Within B3LYP-D4/C-PCM, the second transition state in the aqueous cleavage of the Sn-O bond of Sn(CH3)2(OH)-OSn(OH)2CH3 (a cluster model of a tin-oxo resist) by HF with H3O⁺ (3 further explicit waters, etchant at 1 mol/L, its parts already together, a path on which the metal first binds the new group; at this point: Sn-O forms and Sn-O breaks) is found to have a Sn–O(leaving group) distance of 2.863 Å, a magnitude of the imaginary vibrational frequency of 35 cm-1, a forming Sn–O bond distance of 2.389 Å and an angle between the incoming and leaving groups at the reaction center of 144 deg.